Simulation summary

formula	symmetry	system	theory	remark	mean outward shift of the defect site's first shell of neighbours [Å]	largest shift of a host atom [Å]
Zr3Pt4Sb4	I-42m	neutral Pt-site vacancy (V_Pt), 33-atom cell	r2SCAN	-	-0.097	0.194
MnNi2Zn	Fm-3m	neutral Ni-on-Mn antisite defect (Ni_Mn), 32-atom cell	r2SCAN	-	-0.038	0.038
ZrTi2Sn2S10	P3m1	neutral Zr-on-Ti antisite defect (Zr_Ti) (site 2 of 2), 45-atom cell	r2SCAN+D3(BJ)	-	0.099	0.099
Y4AgZn	P4/mmm	neutral Y-on-Zn antisite, 24-atom cell	r2SCAN	-	0.172	0.397
TaVSi	P-62m	neutral vanadium-on-Si antisite defect (9-fold site), 27-atom cell	r2SCAN	doubtful	0.035	0.256
MgZr2Al	P4/mmm	neutral Al-on-Mg antisite, 36-atom cell	r2SCAN	-	-0.045	0.058
CrPd12Bi3	P4/mmm	neutral Pd-on-Bi antisite defect (Pd_Bi) (site 2 of 2), 32-atom cell	r2SCAN	-	-0.042	0.148
Zr3CoAl3Sn2	P31m	neutral Al vacancy, 27-atom cell	r2SCAN	-	-0.036	0.174
Nb11Mo	C2/m	neutral Nb-site vacancy (V_Nb) (site 2 of 5), 36-atom cell	r2SCAN	-	-0.098	0.123
MgZr3O	Pm-3m	neutral Mg-site vacancy (V_Mg), 35-atom cell	r2SCAN	-	0.009	0.026
SrCaY4S8	R3m	neutral Y vacancy (4-fold site), 28-atom cell	HSE06	doubtful: the cells may differ in a second way, such as a distortion that only some of them made, so their differences needn't come from the stated change	0.412	2.001
La3Y5S8	R-3m	neutral S-site vacancy (V_S) (next to 2 La and 4 Y), 32-atom cell	r2SCAN	-	0.030	0.103
Hf6N2O	P-31m	neutral Hf-site vacancy (V_Hf), 27-atom cell	r2SCAN	-	0.057	0.115
Ta3W2N5	P-6m2	neutral Ta-site vacancy (V_Ta) (site 1 of 2), 40-atom cell	r2SCAN	-	0.070	0.118
TaVW4Mo2	P-4m2	neutral W-on-Mo antisite, 32-atom cell	r2SCAN	-	0.001	0.007
HfCoGe	P4/nmm	neutral Co-site vacancy (V_Co), 24-atom cell	r2SCAN	-	-0.025	0.138